Compound; Space group; Theory; Remark; Result
Ge/Si0.78125Ge0.21875 grown on Si0.03125Ge0.96875(001); -; HSE06 + SOC; -; "electron barrier from the first layer into the second -0.589 eV; hole barrier from the first layer into the second 0.432 eV; calculated first layer's gap 0.714 eV; calculated second layer's gap 0.557 eV"
amorphous Ga0.7Si0.3O1.65/4H-SiC interface; -; r2SCAN with hybrid band edges; "a learned potential made the glass; this method failed a lab check: barrier for electrons"; electron barrier -0.0420 eV
1L-PbI2/1L-MoSe2; -; r2SCAN+rVV10; -; "binding energy 11.8 meV/Å²; spacing 3.66 Å; interface dipole -0.0643 eV"
Ba2ZrO4(001)/MgO(100) interface; -; r2SCAN+rVV10; -; "work of separation 0.809 J/m²; shortest distance across 2.15 Å; interface dipole -1.68 eV"
Fe2B(001)/body-centered cubic W(100) interface; -; r2SCAN+rVV10; -; "work of separation 5.86 J/m²; shortest distance across 2.07 Å; contact potential 1.04 eV"
amorphous SiO2 covered by Pb3Pt; -; r2SCAN meta-GGA; a learned potential made the glass; "effective work function 3.80 eV; work function of the parted electrode 3.83 eV; unrelaxed work of separation 0.042 J/m²"
TiCoSb(100)/CaHCl(001) interface; -; r2SCAN+rVV10; -; "work of separation 0.507 J/m²; shortest distance across 2.30 Å; interface dipole 0.486 eV"
O6Sc2W; P321, #150; r2SCAN meta-GGA; -; "work of adhesion to Ag(001) by r2SCAN 0.21 J/m²; energy of the interface with Ag(001) by r2SCAN 2.06 J/m²; wetting ratio with Ag(001) by r2SCAN 0.10"
W(110) on TaN(110) (rock salt structure); -; r2SCAN+rVV10; -; spacing 2.02 Å
Na(110)/Zn2PN3(100); -; r2SCAN+rVV10 with HSE06 band edges; this method failed a lab check: a barrier's change between two metals on one substrate; "electron barrier 1.76 eV; hole barrier 2.45 eV"
CrB(010)/TiCoSb(100) interface; -; r2SCAN+rVV10; -; "shortest distance across 2.01 Å; interface dipole 0.232 eV"
In(001)/Bi2Ru2O7(100) interface; -; r2SCAN+rVV10; -; shortest distance across 2.12 Å
1L-MgAl2S4/1L-SnSb2Te4; -; r2SCAN+rVV10 with HSE06 band edges; -; electron barrier from the lower sheet into the upper 1.44 eV
NdHg(110)/Ca2Ga2O5(010); -; r2SCAN+rVV10 with HSE06 band edges; "this method failed a lab check: a barrier's change between two metals on one substrate; 4f levels left out"; "electron barrier 0.343 eV; hole barrier 3.66 eV"
Al(100)/Cu2CdSiTe4(001) interface; -; r2SCAN+rVV10; -; "shortest distance across 2.52 Å; interface dipole 0.0131 eV"
P-6m2 MoP(0001) on P21/m PbTi3O7(001); -; r2SCAN+rVV10 with HSE06 band edges; this method failed a lab check: a barrier's change between two metals on one substrate; "electron barrier 0.572 eV; hole barrier 2.71 eV"
F-43m GaSb(110) on Pnma Sr3SiO(100); -; r2SCAN+rVV10 with HSE06 band edges; -; "valence offset (film less substrate) -0.147 eV; conduction offset (film less substrate) -0.216 eV"
BiOCl(001)/SnO2(100) interface; -; r2SCAN+rVV10; -; "work of separation 0.221 J/m²; shortest distance across 2.98 Å; interface dipole -0.277 eV"
Ca3Ti2O7(100)/BaO(100); -; r2SCAN+rVV10 with HSE06 band edges; -; "valence offset (film less substrate) -0.619 eV; conduction offset (film less substrate) 0.187 eV"
PtGe2(101)/HfSiO4(100) interface; -; r2SCAN+rVV10; -; "shortest distance across 1.96 Å; interface dipole -0.0107 eV"
1L-SnS2/1L-SnS; -; r2SCAN+rVV10 with HSE06 band edges; "unreliable, as it has next to no gap; this method failed a lab check: barrier for holes"; hole barrier from the lower sheet into the upper 2.03 eV
Fm-3m ThN(100) on I4/mmm WSi2(001); -; r2SCAN+rVV10; -; "work of separation 2.57 J/m²; shortest distance across 2.90 Å; contact potential -1.97 eV"
In0.1875Al0.3125Ga0.5Sb/GaAs0.0625Sb0.9375 grown on GaAs0.0625Sb0.9375(001); -; HSE06 + SOC; -; "electron barrier from the first layer into the second -0.336 eV; hole barrier from the first layer into the second -0.0292 eV; calculated first layer's gap 0.926 eV; calculated second layer's gap 0.561 eV"
SrCO3(101)/GeAsSe(001) interface; -; r2SCAN+rVV10; -; "work of separation 0.248 J/m²; shortest distance across 3.04 Å; interface dipole -0.179 eV"